Computed values

Formula, Space group, Functional, Remark, Formation energy [eV per atom]
RuNiSi4, R-3m, LDA, doubtful: it includes the strain energy of another functional's geometry, -0.40